optB88-vdW predicts that Ba4CaSn3O12 in Im-3m has a mean density of states in a window of roughly ±0.4 eV centred on EF of 0.738 states/eV per atom.
BEEF-vdW predicts that Al on the Co site (Al_Co) (next to 6 Co and 6 Fe) in Fe2Co5Pt in R3m (20% Al) has a mean density of states in a window of roughly ±0.4 eV centred on EF of 1.092 states/eV per atom, a spin polarization around the Fermi energy of -44.55 %, a total spin moment ms of the cell of 10.25 Bohr magnetons and a largest local spin magnetic moment μ_spin of 1.884 Bohr magnetons.